DFT results

* IrH(CO)4* on O-precovered Ir(111), 7.4 O nm⁻², in-plane cell area 1.61 nm²: RPBE//rev-vdW-DF2 (remark: the same calculation in rev-vdW-DF2 missed its lab check on clean surfaces; an adsorbed state may be short-lived) adsorption energy E_ads (negative = bound) -0.04 eV
* (CH3)3CNH2* on Cl-precovered Ru(0001), 5.9 Cl nm⁻², in-plane cell area 1.02 nm²: r²SCAN+rVV10//rev-vdW-DF2 (remark: the same calculation in rev-vdW-DF2 missed its lab check on clean surfaces) adsorption energy E_ads (negative = bound) -1.49 eV, E_ads − E_ads(clean surface), positive if weaker 0.16 eV
* SiMe3(OMe) adsorbed on bare monoclinic ZrO2(-111), 0.75 intact molecules per nm²: r²SCAN+rVV10 (remark: not checked against measurements; at best metastable, as a reacted form is lower in r2SCAN+rVV10) adsorption energy (negative if bound) -1.29 eV
* RuCp2 adsorbed on Al-terminated RuAl(100) precovered with 16.1 H per nm², in-plane cell area 1.61 nm²: r²SCAN+rVV10//rev-vdW-DF2 (remark: the same calculation in rev-vdW-DF2 missed its lab check on clean surfaces) adsorption energy E_ads (negative = bound) -1.65 eV
* B2H6 on θ-TaN(0001) carrying a complete NH overlayer in the lattice sites of the next N layer, 1.12 intact molecules per nm²: vdW-DF2 (remark: not checked against measurements; an idealized termination) adsorption energy (negative if bound) -0.28 eV
* C2H2 adsorbed on Al-terminated θ-CuAl2(001) precovered with 5.5 N per nm², 1.46 nm² cell: r²SCAN+rVV10//rev-vdW-DF2 (remark: the same calculation in rev-vdW-DF2 missed its lab check on clean surfaces; the surface itself rearranges; the layer rearranges into a higher form than its reference, and a lower one may exist; an adsorbed state may be short-lived) adsorption energy E_ads (negative = bound) -2.39 eV, E_ads − E_ads(clean surface), positive if weaker 0.08 eV
* acetylacetone (enol) adsorbed on TiN(111), with a full layer of F in the places of the next N, 1.08 intact molecules per nm²: vdW-DF2 (remark: not checked against measurements; an idealized termination) adsorption energy (negative if bound) -0.51 eV
* HI on Co/Si-terminated CoSi(100) with 6.0 preadsorbed I atoms/nm², in-plane cell area 1.17 nm²: optB88-vdW//rev-vdW-DF2 (remark: the same calculation in rev-vdW-DF2 missed its lab check on clean surfaces) adsorption energy E_ads (negative = bound) -0.35 eV
* SiF4 adsorbed on Si-terminated TaSi2(10-12) precovered with 3.9 Cl per nm², in-plane cell area 1.53 nm²: rev-vdW-DF2 (remark: this method missed its lab check on clean surfaces) adsorption energy E_ads (negative = bound) -0.27 eV, E_ads − E_ads(clean surface), positive if weaker -0.04 eV
* RhCl(CO)2 adsorbed on Rh(111) precovered with 5.0 C2H5 per nm², 1.01 nm² cell: r²SCAN+rVV10//rev-vdW-DF2 (remark: the same calculation in rev-vdW-DF2 missed its lab check on clean surfaces; the layer rearranges into a higher form than its reference, and a lower one may exist; the slab's lower magnetic state isn't used) adsorption energy E_ads (negative = bound) -2.84 eV, E_ads − E_ads(clean surface), positive if weaker 1.30 eV
* CHF3 adsorbed on a free monolayer of WS2, coverage 0.72 per nm², intact: HSE06-D3//r²SCAN+rVV10 (remark: not checked against measurements) adsorption energy (negative if bound) -0.21 eV
* adsorbed WOF4 on tetragonal WSi2(112) (Si termination, 6.4 Cl/nm² preadsorbed), in-plane cell area 1.24 nm²: r²SCAN+rVV10//rev-vdW-DF2 (remark: the same calculation in rev-vdW-DF2 missed its lab check on clean surfaces; the surface itself rearranges; the layer has a lower arrangement that the search missed; may include a further rebuilding of the surface) adsorption energy E_ads (negative = bound) -0.62 eV
* adsorbed MoOCl4 on a bare monoclinic HfO2 (-111) surface, 0.76 intact molecules per nm²: RPBE-D3//r²SCAN+rVV10 (remark: not checked against measurements) adsorption energy (negative if bound) -2.65 eV
* AlH3(N(CH3)3) adsorbed on Al/Sc-terminated Al3Sc(111) precovered with 5.2 I per nm², in-plane cell area 1.16 nm²: RPBE//rev-vdW-DF2 (remark: the same calculation in rev-vdW-DF2 missed its lab check on clean surfaces; the layer rearranges into a higher form than its reference, and a lower one may exist) adsorption energy E_ads (negative = bound) 0.16 eV
* adsorbed HfI3 on Hf/N-terminated HfN(100): optB88-vdW//rev-vdW-DF2 (remark: the same calculation in rev-vdW-DF2 missed its lab check) adsorption energy E_ads (negative = bound) -4.72 eV, formation energy (reference species: Hf(s), HI(g), H2(g)) -7.01 eV
* NO adsorbed on a bare GaAs(110) slab, 0.74 intact molecules per nm²: rev-vdW-DF2//r²SCAN+rVV10 (remark: the same calculation in r2SCAN+rVV10 missed its lab check) adsorption energy (negative if bound) -0.52 eV